Computed values

Compound  Space group  Case  Functional  Remark  Defect formation energy [eV]
HfTi5AlC3  R3m  neutral Ti-on-Al antisite, 40-atom cell, from the pure elements  PBEsol  -  1.27
As1 Ga7 Sb6  Imm2, No. 44  V_{Ga}⁰ (site 1 of 4), pure-element reservoirs, 28-atom supercell  PET-OMAD-S (machine-learned potential)  -  2.15
LaRu2GeP  I4mm  neutral La interstitial, 25-atom cell, from the pure elements  r2SCAN-L  doubtful: it includes the strain energy of another functional's geometry  6.46
Ga8Te3SeS4  P1  neutral Ga interstitial, 32-atom cell, from the pure elements  PET-OMat-S+D3(BJ) (machine-learned potential)  -  0.80
Al1 Ga3 In2 Sb6  Pm, No. 6  V_{Ga}⁰ (site 2 of 3), pure-element reservoirs, 24-atom supercell  PBEsol  doubtful  2.03
Al4 Sc1 Ti2  I4/mmm, No. 139  Hᵢ⁰, pure-element reservoirs, 28-atom supercell  PET-MAD-S 1.6 (machine-learned potential)  -  -0.48
Rh3 Sc2 Y1  P4/mmm, No. 123  Rh_{Y}⁰, pure-element reservoirs, 24-atom supercell  r2SCAN+SOC  -  1.96
NbPt5Cu2  C2/m  neutral Nb-on-Pt antisite (next to 4 Nb and 8 Pt), 32-atom cell, from the pure elements  PBEsol  doubtful: it relaxed to a cell whose proportions differ from the given one's by over 8%  -0.33
Cl2 I2 K2 Mg1  I4/mmm, No. 139  Hᵢ⁰, pure-element reservoirs, 35-atom supercell  r2SCAN+D4  -  2.18
ordered Mg₀.₁₂₅Cd₀.₅Zn₀.₃₇₅O  P3m1, No. 156  Cdᵢ⁰, pure-element reservoirs, 48-atom supercell  vdW-DF2  doubtful: it includes the strain energy of another functional's geometry  3.58
Sb3 Se2  R3̄m, No. 166  V_{Sb}⁰ (3-fold site), supercell of 35 atoms, under antimony-rich conditions  optB86b-vdW  doubtful: it includes the strain energy of another functional's geometry  0.88
seligmannite CuPbAsS₃  -  As_{S}⁰ (site 4 of 4), pure-element reservoirs, 24-atom supercell  HSE06  doubtful: it includes the strain energy of another functional's geometry  1.62
Ga1 In1 La1 Y1  P4mm, No. 99  V_{Y}⁰, pure-element reservoirs, 32-atom supercell  HSE06  doubtful: it includes the strain energy of another functional's geometry  1.53
Pb1 Se2 Sn1  P1̄, No. 2  V_{Se}⁰ (next to 4 Pb and 2 Sn), pure-element reservoirs, 32-atom supercell  SG4  doubtful: it includes the strain energy of another functional's geometry  2.11
Al3 As2 Sb1  Pm, No. 6  V_{Sb}⁰ (site 1 of 2), pure-element reservoirs, 48-atom supercell  PET-OMat-S+D3(BJ) (machine-learned potential)  -  2.82
ordered Sn₀.₁₂₅Ge₀.₆₂₅Si₀.₂₅  Pm, No. 6  Ge_{Sn}⁰, pure-element reservoirs, 32-atom supercell  LDA  doubtful: it includes the strain energy of another functional's geometry  -0.27